Simulation summary

compound	symmetry	case	method	remark	result
Ag₂CuAl₂	Imm2	-	r²SCAN	-	density of states within about 0.2 eV of the Fermi level 0.285 states/eV per atom
Ti₅Ru	P6₃/mmc	(101̄0) facet, film 14.1 angstroms in thickness	GGA-PBEsol	-	density of states within about 0.2 eV of the Fermi level 1.426 states/eV per atom
V₄MoMn₅	P4/mmm	(110) facet, film 4.0 angstroms in thickness	r2SCAN+rVV10	doubtful	density of states within about 0.2 eV of the Fermi level 1.089 states/eV per atom
ZrNbSb	Pnma	(100) surface, 14.7 Å film	mBEEF	-	density of states within about 0.2 eV of the Fermi level 0.650 states/eV per atom
MgPd5Zn2	I4/mmm	(100) surface, 8.2 Å film	vdW-DF-C09	-	density of states within about 0.2 eV of the Fermi level 0.258 states/eV per atom
PdCrO₄	Cmmm	(010) facet, film 9.5 angstroms in thickness	r²SCAN	-	density of states within about 0.2 eV of the Fermi level 0.490 states/eV per atom; spin polarisation near the Fermi level 73.26 %; largest spin moment on one atom 1.906 μB
YZrN₂	P4/mmm	(110) facet, film 4.7 angstroms in thickness	r²SCAN	-	density of states within about 0.2 eV of the Fermi level 0.445 states/eV per atom
Mn₆FeCo₅	Immm	(001) facet, film 5.9 angstroms in thickness	vdW-DF-C09	-	density of states within about 0.2 eV of the Fermi level 1.270 states/eV per atom; spin polarisation near the Fermi level 30.35 %; largest spin moment on one atom 3.060 μB